Fe on Ga's site with added H near the interface of Al2O3 on GaN(0001), depth 3.4 Å in the GaN, Ga-polar (0001) face against Al<sub>2</sub>O<sub>3</sub>, interface 1
functional: HISS
remark: one site in one model; shallow levels aren't counted; the passivant doesn't stay bonded at the defect; its depth differs with its charge
charge state with minimum formation energy at the GaN VBM: 1 e
lowest-energy charge state with the Fermi level at the GaN CBM: 0.00 e

N dangling bond (backed by two Si) with O in place of the N near the interface of Si<sub>3</sub>N<sub>4</sub> on the polar faces of GaN, amorphous Si<sub>3</sub>N<sub>4</sub> on GaN(000-1) (N face), interface no. 2, 2.5 Å from the interface into the Si<sub>3</sub>N<sub>4</sub>
functional: TASK
remark: one site in one model; shallow levels aren't counted; its depth differs with its charge
charge state with minimum formation energy at the GaN VBM: 1 e
lowest-energy charge state with the Fermi level at the GaN CBM: 0.00 e